DFT results

| formula | space group | case | theory | remark | result |
|---|---|---|---|---|---|
| near-interface N dangling bond with mixed back bonds (two Si, one Al) for Si3N4 on polar-oriented Al0.25Ga0.75N | - | 1.1 Å into the amorphous Si3N4 from interface 1, the metal face, (0001), of Al0.25Ga0.75N against Si3N4, Fermi level at the VBM of Al0.25Ga0.75N, against H2 molecules | HSE06 | one site in one model; not checked against measurements | formation energy from the H-passivated site (charge -1) 3.34 eV |
| Pd | Fm-3m, No. 225 | N bound to a monovacancy | r2SCAN+rVV10 on rescaled r2SCAN geometries | not checked against measurements; run without spin, though r2SCAN would give the crystal moments | log10 of the vacancies per host atom needed to trap half of the N (100 °C) -5.2; log10 of the vacancies per host atom needed to trap half of the N (400 °C) -3.1; log10 of the vacancies per host atom needed to trap half of the N (800 °C) -2.1 |
| solution-phase reaction H3PO4 + Zr(OH)3(NH2) → NH3 + Zr(OH)3(OP(O)(OH)2) with water as the solvent | - | undissociated molecules at 1 mol/L in pure water, no explicit solvent | DLPNO-CCSD(T)/CBS//B3LYP-D4 plus ωB97M-V/SMD solvation | checked against only a few measurements | Gibbs energy of reaction at 25 °C -71.5 kJ/mol |
| amorphous InGaZnO4 of low density (5.53 g/cm³) | - | O atom (bonded to 1 Ga and 3 Zn at 1.83 to 2.23 Å), defect-free, quenched sample 5 | r²SCAN | such values missed their lab check; a learned potential made the glass | quadrupole coupling C_Q of ¹⁷O -2.38 MHz; field-gradient asymmetry η 0.58 |
| gas-phase dissociation Hdmamp → dmamp + H | - | parent molecule: 1-dimethylamino-2-methyl-2-propanol, dmamp: 1-dimethylamino-2-methyl-2-propoxyl radical | B2GP-PLYP-D3(BJ)//ωB97X-D3(BJ) | not checked against measurements | bond dissociation energy at 0 K 4.48 eV |
| isolated Sc⁰–Tl⁰ atom pair | - | lowest electronic state found, relative to the separate atoms | scalar-relativistic r2SCAN | not checked against measurements; lacks spin-orbit coupling, which matters here | interaction energy (1 Å apart) 181.5 eV; interaction energy (1.1 Å apart) 120.4 eV; interaction energy (1.2 Å apart) 81.16 eV; interaction energy (1.3 Å apart) 55.21 eV; interaction energy (1.4 Å apart) 37.70 eV; interaction energy (1.5 Å apart) 25.80 eV |
| wurtzite AlN with Sc on 37.5% of the cation sites | - | stress-free, one quasi-random Al30Sc18N48 cell, single domain | r2SCAN+rVV10 | - | elastic constant C11 305 GPa; elastic constant C12 150 GPa; elastic constant C13 138 GPa; elastic constant C33 191 GPa; elastic constant C44 101 GPa |
| CH3NH2* → CH3* + NH2* on Si-terminated IrSi(011) (b < a < c) | - | - | harmonic transition-state theory on optB88-vdW//rev-vdW-DF2 | the same calculation in rev-vdW-DF2 missed its lab check on barriers | log10 of the forward rate constant in s⁻¹ (200 °C) -4.9; log10 of the forward rate constant in s⁻¹ (300 °C) -1.7; log10 of the forward rate constant in s⁻¹ (400 °C) 0.6; log10 of the backward rate constant in s⁻¹ (300 °C, per site at unit coverages) -9.8; log10 of the reaction probability per collision from the gas (300 °C) -5.8 |
| gas-phase electron-impact dissociative ionization e + CH3I → CH3⁺ + I + 2e | - | - | CCSD(T)//ωB97X-D3(BJ) | - | thermochemical threshold energy at 0 K 12.12 eV |
| wurtzite AlN | P63mc | Si on N's site, charge 0, spin 1/2, about C1 symmetry, nucleus: Al with 4 N at 1.87 to 1.90 Å, 4.84 Å from the atom with the most spin, mean of 2 alike | HSE06 | rough, as it's sensitive to the k-mesh; the isotropic part lacks core polarization | principal ²⁷Al hyperfine value (smallest in size) 3.36 MHz; principal ²⁷Al hyperfine value (middle in size) 3.39 MHz; principal ²⁷Al hyperfine value (largest in size) 8.60 MHz |
| α-cristobalite SiO2(101) slab terminated by 4.9 single Si–OH groups per nm² of surface | - | etch step (*O)3SiF + MeOH(g) → (*O)2SiF(OCH3) + *OH (MeOH breaking the Si-O back bond), 1.63 nm² cell | r2SCAN+rVV10 | charges from the smooth valence density | Bader charge of the reacting Si atom at the transition state 3.26 e; Bader charge of the reacting H atom at the transition state 0.66 e |
| gas-phase reaction InCp + NH3 → In(NH2) + CpH | - | - | ωB97M-V//PBE0-D3(BJ) | not checked against measurements | reaction enthalpy at 298 K 115.1 kJ/mol; Gibbs energy of reaction at 298 K and 1 bar 106 kJ/mol; Gibbs energy of reaction at 500 K and 1 bar 100 kJ/mol; Gibbs energy of reaction at 700 K and 1 bar 93 kJ/mol |
| V_O near the a-SiO2/a-InGaZnO4 interface | - | 5.5 Å into the amorphous SiO2 from interface 1, total charge 0, reaction: Si-Si + H2 → Si-H + H-Si | RPBE + transition-state theory with a kT/h prefactor | one path at one site in one model; may include a change elsewhere in the stack; not checked against measurements | log10 of the zero-point-corrected forward rate per second (at 125 °C) -18.4; log10 of the zero-point-corrected forward rate per second (at 400 °C) -5.4; log10 of the zero-point-corrected reverse rate per second (at 125 °C) -13.8; log10 of the zero-point-corrected reverse rate per second (at 400 °C) -2.6 |
| an adlayer of OH on Ni/Si-terminated NiSi(010) (axes b < a < c) | - | 1.16 nm² cell | r2SCAN+rVV10//rev-vdW-DF2 | not checked against measurements | mean formation energy per adsorbate (0.9 per nm², against H2O(g) and H2(g)) -1.39 eV; mean formation energy per adsorbate (6.9 per nm², against H2O(g) and H2(g)) -1.59 eV |
| reaction Mo(Cp)* + H* → Mo* + CpH* on Si-terminated tetragonal MoSi2(112) | - | - | rev-vdW-DF2 | this method missed its lab check; the saddle is only one stage's, and another may be higher; a much lower path may exist; DFT didn't follow the whole path | activation barrier from the separately adsorbed reactants 2.93 eV |
| loss of one Cl atom from adsorbed Al(C2H5)Cl to the surface, forming Al(C2H5)* and Cl*, on Al-terminated CuAl2(001) (θ phase) | - | - | harmonic transition-state theory on optB88-vdW//rev-vdW-DF2 | the same calculation in rev-vdW-DF2 missed its lab check on barriers | log10 of the forward rate constant in s⁻¹ (200 °C) 8.3; log10 of the forward rate constant in s⁻¹ (300 °C) 9.2; log10 of the forward rate constant in s⁻¹ (400 °C) 9.8; log10 of the backward rate constant in s⁻¹ (300 °C, per site at unit coverages) 11.0 |
| shorted FeCAP made of (001)-oriented Pca21 ZrO2 and (111)-oriented, zirconium-terminated ZrN electrodes | - | 8 cation planes thick, rock-salt ZrN strained to fit the film, abrupt single-domain model, polarization counted from cubic fluorite | PBEsol on r2SCAN+rVV10 geometries | not checked against measurements; the electrode is strained by up to 6.2%; a band edge is near the Fermi level in r2SCAN+rVV10, so carriers may spill into the film | out-of-plane electric field in the film (negative if it opposes the polarization) -1.5 MV/cm |
| gaseous GeClBr2 | - | name: dibromochlorogermyl radical | B2GP-PLYP-D3(BJ)//ωB97X-D3(BJ) | not checked against measurements | vertical ionization energy 9.17 eV; adiabatic ionization energy 8.18 eV; vertical electron affinity 2.93 eV; adiabatic electron affinity 3.80 eV; anion vertical detachment energy 4.35 eV |
| Pt | Fm-3m | kink in the A step (close-packed, with a square microfacet) on the (111) surface, unreconstructed, from the vicinal (15 13 23) surface with kinks 12.5 Å apart and terraces 9.1 Å wide | PBEsol | - | lowering of the kink energy by relaxation 86 meV; number of missing neighbours per kink (within 3.32 Å, beyond the straight step's) 1 |
| parallel bilayer of BN midway between Ab Bc and Ab Ca stacking | - | under a vertical pressure of 4 GPa, sites lettered from the bottom, anions in capitals | rev-vdW-DF2 | not checked against measurements; sensitive to the choice of valence shells | energy (enthalpy) relative to Ab Bc stacking 8.98 meV per unit cell; interlayer spacing between the facing atomic planes 3.064 Å |
| rocksalt MgO | - | Ti-on-Mg substitution, charge +2, no free-carrier scattering, 1e20 defects/cm³ | PBEsol (partly with r2SCAN force constants) + T-matrix and Boltzmann transport | the same calculation in r2SCAN missed its lab check on dopants that give free carriers; the defect's scattering is probably a little low | lattice thermal conductivity at 300 K (with only the defect's force-constant change) 45.4 W/(m K) |
| C vacancy near the interface of SiO2 on 4H-SiC(11-20) | - | 3.8 Å into the 4H-SiC from interface 1, at a site bonded to 4 Si | HSE06 | one site in one model; a metastable level; this method missed its lab check | transition level above valence band of 4H-SiC (0/-1) 2.83 eV; transition level below conduction band of 4H-SiC (0/-1) 0.30 eV; transition level above valence band of amorphous SiO2 (0/-1) 5.22 eV; transition level below conduction band of amorphous SiO2 (0/-1) 2.25 eV; transition level above valence band of 4H-SiC (-1/-2) 2.83 eV; transition level below conduction band of 4H-SiC (-1/-2) 0.31 eV |
| gas-phase reaction InMe2(OiPr) + NH3 → InMe2(NH2) + iPrOH | - | - | ωB97M(2)//PBE0-D3(BJ) | not checked against measurements | reaction enthalpy at 298 K 28.0 kJ/mol |
| Σ7 (321)[-111] symmetric tilt grain boundary in rock-salt TiC | - | - | r²SCAN | not checked against measurements | grain boundary energy 2.554 J/m²; excess volume per area 0.33 Å |